Calculated properties

H loss from SiHN(C(CH3)(NCH(CH3)2))(CH(CH3)2)* to give SiN(C(CH3)(NCH(CH3)2))(CH(CH3)2)* + H* on CoSi2(110) (Co/Si-terminated) / harmonic transition-state theory on optB88-vdW//rev-vdW-DF2 (remark: the same calculation in rev-vdW-DF2 missed its lab check on barriers; the saddle has no imaginary mode on a rigid slab; the surface itself rearranges) / log10 of the forward rate coefficient in s⁻¹ at 200 °C: 6.9 / log10 of the forward rate coefficient in s⁻¹ at 300 °C: 8.1 / log10 of the forward rate coefficient in s⁻¹ at 400 °C: 8.9 / log₁₀(k_−1/s⁻¹), reverse step, per site with θ = 1 for each reacting adsorbate, T = 300 °C: 4.0
the reaction CHC* → C2* + H* on Si-terminated TiSi(210) (axes b < c < a) / harmonic transition-state theory on rev-vdW-DF2 (remark: this method missed its lab check on barriers) / log10 of the forward rate coefficient in s⁻¹ at 200 °C: 2.4 / log10 of the forward rate coefficient in s⁻¹ at 300 °C: 4.3 / log10 of the forward rate coefficient in s⁻¹ at 400 °C: 5.6 / log₁₀(k_−1/s⁻¹), reverse step, per site with θ = 1 for each reacting adsorbate, T = 300 °C: 7.5
reaction Sc(N(CH3)2)3* → Sc(CH3NCH2)(N(CH3)2)2* + H* on Al/Sc-terminated Al3Sc(111) / harmonic transition-state theory on RPBE//rev-vdW-DF2 / log10 of the forward rate coefficient in s⁻¹ at 200 °C: 5.0 / log10 of the forward rate coefficient in s⁻¹ at 300 °C: 6.4 / log10 of the forward rate coefficient in s⁻¹ at 400 °C: 7.4 / log₁₀(k_−1/s⁻¹), reverse step, per site with θ = 1 for each reacting adsorbate, T = 300 °C: 6.2 / log10 of the reaction probability per gas-surface collision at 300 °C: -7.7
splitting of surface-bound CH2CH into surface-bound C2H2 and one hydrogen adatom on the molybdenum/silicon-terminated (110) face of tetragonal MoSi2 / harmonic transition-state theory on r2SCAN+rVV10//rev-vdW-DF2 (remark: the same calculation in rev-vdW-DF2 missed its lab check on barriers) / log10 of the forward rate coefficient in s⁻¹ at 200 °C: 11.5 / log10 of the forward rate coefficient in s⁻¹ at 300 °C: 11.7 / log10 of the forward rate coefficient in s⁻¹ at 400 °C: 11.9 / log₁₀(k_−1/s⁻¹), reverse step, per site with θ = 1 for each reacting adsorbate, T = 300 °C: 6.4